Crystal	Space group	Case	Method	Remark	Result
FeCoPtNi	Pm	-	WC	-	electronic density of states near the Fermi level (within about 0.4 eV) 1.089 states/eV per atom; spin polarization P close to the Fermi level -38.42 %; largest single-site spin moment (m_max) 2.728 μB
cubic NbPbO3	#221	-	r2SCAN+rVV10	-	electronic density of states near the Fermi level (within about 0.4 eV) 0.367 states/eV per atom
Gd3InN	Pm-3m	-	GGA-PBE	doubtful	electronic density of states near the Fermi level (within about 0.4 eV) 0.788 states/eV per atom; spin polarization P close to the Fermi level -49.26 %
orthorhombic NbTaP2	#44	-	r2SCAN+SOC	-	electronic density of states near the Fermi level (within about 0.4 eV) 0.228 states/eV per atom
hexagonal iron monotelluride(11-20) surface	-	slab thickness = 6.0 Å	LDA	-	electronic density of states near the Fermi level (within about 0.4 eV) 1.214 states/eV per atom; spin polarization P close to the Fermi level -45.71 %; largest single-site spin moment (m_max) 1.621 μB
VCo4Ni3Si4	Pm	Cu substituting for Co (site 4 of 4), 12.5% Cu	LDA	-	electronic density of states near the Fermi level (within about 0.4 eV) 0.789 states/eV per atom
Fe9CoPt2	P2/m	neutral Fe vacancy (site 6 of 6), 24-atom cell	r²SCAN	-	electronic density of states near the Fermi level (within about 0.4 eV) 0.530 states/eV per atom; spin polarization P close to the Fermi level -50.12 %; net spin magnetisation per cell 55.7 μB; largest single-site spin moment (m_max) 3.190 μB
cubic Zr3HfC4	#221	-	r²SCAN	-	electronic density of states near the Fermi level (within about 0.4 eV) 0.132 states/eV per atom; Voigt–Reuss–Hill shear modulus 177.8 GPa; VRH Young's modulus 425.8 GPa; ΔE_mix vs. Fm-3m HfC and Fm-3m ZrC 3.339 meV atom⁻¹
rhombohedral Zr2Hf3N5	#166	Vac_Zr (q = 0) center, supercell of 30 atoms	r2SCAN+SOC	-	electronic density of states near the Fermi level (within about 0.4 eV) 0.261 states/eV per atom
monoclinic NiCo2Si6	#12	H_i (q = 0) center, supercell of 36 atoms	GGA-PBE	-	electronic density of states near the Fermi level (within about 0.4 eV) 0.215 states/eV per atom
A15 triniobium aluminide	#223	-	optB88-vdW	-	electronic density of states near the Fermi level (within about 0.4 eV) 1.263 states/eV per atom
cubic Th3Y	#221	Vac_Y (q = 0) center, supercell of 32 atoms	r²SCAN	-	electronic density of states near the Fermi level (within about 0.4 eV) 1.536 states/eV per atom
hexagonal Pd6Si2Ge	#174	-	r²SCAN	-	electronic density of states near the Fermi level (within about 0.4 eV) 0.212 states/eV per atom
monoclinic AlGa4N3P2	#8	C_N center (next to 3 Al and 1 Ga), 1 out of 9	GGA-PBEsol	-	electronic density of states near the Fermi level (within about 0.4 eV) 0.069 states/eV per atom
hexagonal Hg2La	#191	Hg_La (q = 0) center, supercell of 36 atoms	r²SCAN	-	electronic density of states near the Fermi level (within about 0.4 eV) 0.633 states/eV per atom
monoclinic Pt3TiSSe7	#6	P_Se center (site 2 of 7), 1 out of 14	GFN1-xTB (tight binding)	-	electronic density of states near the Fermi level (within about 0.4 eV) 0.545 states/eV per atom
monoclinic Hf3CN2	#11	Vac_C (q = 0) center, supercell of 24 atoms	GGA-PBEsol	-	electronic density of states near the Fermi level (within about 0.4 eV) 0.269 states/eV per atom
hexagonal WNbSe4	#187	-	r²SCAN	-	electronic density of states near the Fermi level (within about 0.4 eV) 0.375 states/eV per atom
cubic SnHgPt	#216	Zn_Pt center, 1 out of 8	GGA-PBE	-	electronic density of states near the Fermi level (within about 0.4 eV) 0.391 states/eV per atom
tetragonal VLaLiO4	#129	-	GGA-PBE	doubtful	electronic density of states near the Fermi level (within about 0.4 eV) 0.400 states/eV per atom; spin polarization P close to the Fermi level 79.10 %
monoclinic PdPt3Si4	#6	N_i (q = 0) center, supercell of 32 atoms	GGA-PBEsol	-	electronic density of states near the Fermi level (within about 0.4 eV) 0.224 states/eV per atom
Co9S8	I4/mmm	neutral Co-on-S antisite (4-fold site), 34-atom cell	GGA-PBE	-	electronic density of states near the Fermi level (within about 0.4 eV) 0.542 states/eV per atom; spin polarization P close to the Fermi level 0.14 %; net spin magnetisation per cell 5.395 μB; largest single-site spin moment (m_max) 2.011 μB
fcc copper	-	Ag_Cu center, 12.5% Ag doping	vdW-DF-cx	doubtful: the k-mesh, or the interpolation on it, may be too coarse	electronic density of states near the Fermi level (within about 0.4 eV) 0.307 states/eV per atom
orthorhombic Pt4CuCa	#65	-	GGA-PBEsol	-	electronic density of states near the Fermi level (within about 0.4 eV) 0.738 states/eV per atom; ΔE_mix vs. P6/mmm CaCu5 and P6/mmm CaPt5 -33.09 meV atom⁻¹
trigonal SnSi5C4Ge2	#156	-	GFN1-xTB (tight binding)	-	electronic density of states near the Fermi level (within about 0.4 eV) 0.088 states/eV per atom
trigonal TiHf2C3	#164	Vac_Ti (q = 0) center, supercell of 24 atoms	GGA-PBE	-	electronic density of states near the Fermi level (within about 0.4 eV) 0.287 states/eV per atom
AuCu3-type Sn3Y	#221	Y_Sn (q = 0) center, supercell of 32 atoms	revTPSS	-	electronic density of states near the Fermi level (within about 0.4 eV) 0.550 states/eV per atom
tetragonal Zr2Ag	#139	-	PBE+D2	-	electronic density of states near the Fermi level (within about 0.4 eV) 0.708 states/eV per atom
Ni4AuCuSn2	R-3m	neutral Au-on-Ni antisite (next to 1 Au, 3 Cu, 6 Ni and 4 Sn), 32-atom cell	LDA	-	electronic density of states near the Fermi level (within about 0.4 eV) 0.491 states/eV per atom
B2 LuAu	Pm-3m	neutral Lu vacancy, 32-atom cell	rSCAN	-	electronic density of states near the Fermi level (within about 0.4 eV) 0.523 states/eV per atom
orthorhombic V3AsP2	#63	-	LAK	-	electronic density of states near the Fermi level (within about 0.4 eV) 0.613 states/eV per atom
orthorhombic tungsten telluride	-	-	rev-vdW-DF2	-	electronic density of states near the Fermi level (within about 0.4 eV) 0.277 states/eV per atom